Q: What does r2SCAN meta-GGA give for potassium metastannate (No. 63)?
A: The reaction energy for loss of solid K₂O is 1.22 eV per formula unit.

Task: estimate the r2SCAN meta-GGA result for potassium metaaluminate (No. 122).
Answer: reaction energy for loss of solid K₂O 2.34 eV per formula unit